DFT results

DFT-r2SCAN gives Ni2Zn3Sn2 (P63/mmc) a calculated band gap with spin-orbit coupling of 0.00 eV.
DFT-r2SCAN gives BaPt2GeBi (P21/m) a calculated band gap with spin-orbit coupling of 0.00 eV.